DFT results

At the DFT (LDA) level, paraelectric SbSI (+1.2% uniaxial strain along [010]) shows an E_strained − E_unstrained of 0.636 meV/atom and a tension-positive uniaxial stress of 0.627 GPa.
According to DFT-r2SCAN, intermetallic NiCu2Zn (P4/mmm, tetragonal) has an enthalpy of formation of -0.12 eV atom⁻¹.
At the DFT-PBE level, baddeleyite TiO2 shows a calculated VBM–CBM gap of 2.26 eV. When TiO2 (TiO2(B)) is measured, the band gap is 3.0 eV (n-type).
At the DFT-PBEsol level, YSc2InN4 (yttrium scandium indium nitride) (I-4m2, tetragonal) (+1.5% biaxial strain in the (001) plane, other dimensions held) shows a calculated min. direct gap of 0.705 eV.